Simulation summary

[GW (G0W0@r2SCAN)] Suzuki-type CdNa₆Cl₈: calculated band gap = 7.29 eV
[HSE06] SnTiHfO₆ (P4₂nm, no. 102): calculated band gap = 3.70 eV
[HSE06] InNa₃Br₆ (P-31c, no. 163): calculated band gap = 4.12 eV
[r2SCAN] Ga₁₂CrY₄ (Im-3m, no. 229): calculated band gap = 0.00 eV